Calculated properties

HSE06 gives a N substitutional on O paired with a N substitutional on O in beta-Ga₂O₃ (charge -1, spin 1/2, on the O site with 3 Ga at a mean 1.87 Å and the O site with 3 Ga at a mean 1.87 Å, about C2h symmetry, nucleus: O with 3 Ga at 1.82 to 1.94 Å, 3.07 Å from the atom with the most spin, mean of 4 alike) (remark: this charge is never the stable one) a smallest-magnitude principal value of the ¹⁷O hyperfine tensor of 0.97 MHz, an intermediate-magnitude principal value of the ¹⁷O hyperfine tensor of 1.05 MHz, a ¹⁷O HFC principal value Aii (greatest in magnitude) of 1.32 MHz and a core-polarization contribution to the ¹⁷O isotropic hyperfine coupling constant of -0.07 MHz.